First-principles data

compound	space group	case	theory	remark	result
As2 Ga7 P5	I-4m2	-	hybrid DFT (HSE06)	-	calculated minimum direct energy gap 2.126 eV
Au1 P1 Sr2	R3m	-	r2SCAN+D4	-	effective mass of electrons 0.40 m_0
Bi1 Cu2 F4 S2 Sb1	Amm2	-	B3PW91	-	calculated minimum direct energy gap 3.503 eV; median energy of optical excitations 7.159 eV
Cu2MnZrS4	Fmm2	-	mBEEF	-	effective mass of electrons 0.65 m_0
Cd1 Mg1 O5 Zn3	P1	-1.2% axial strain in the [010] direction	hybrid DFT (HSE06)	-	calculated minimum direct energy gap 2.420 eV; energy relative to the unstrained structure 0.648 meV per atom; σ_uniaxial (tensile > 0) -1.256 GPa
Ca2 O5 Ti2	Pmmm	-	PBEsol+DMFT	-	largest persistent d-electron local moment in the paramagnet 0.272 μ_B; largest instantaneous d-electron local moment 1.311 μ_B; quasiparticle mass renormalisation 1.424
B1 Li1 Se2	I-42d	-	GW (G0W0@HSE06)	-	strong optical absorption onset E_onset at 10 μm⁻¹ 5.071 eV; optical reflectance for 589 nm light 17.35 %; refractive index at 589 nm 2.428; Im(ñ) at 589 nm 0.000; refractive index at 193 nm 3.067; Im(ñ) at 193 nm 1.574
Co1 Pt1 Ti1 Zn1	F-43m	-	DFT-PBEsol	not the ground state	second-order elastic constant C12 181.6 GPa; second-order elastic constant C44 105.1 GPa; largest atomic spin magnetic moment 0.956 μ_B; Poisson's ratio (Hill) 0.367; polycrystalline longitudinal sound velocity 4.893 km s⁻¹; polycrystalline transverse sound velocity 2.244 km s⁻¹